Calculated properties

* tetragonal CaLa (P4/nmm): GGA-PBEsol phonon-limited resistivity at 300 K 55.5 μΩ cm
* tetragonal Ti$_3$InZn$_2$ (P4/mmm): GGA-PBEsol phonon-limited resistivity at 300 K 27.5 μΩ cm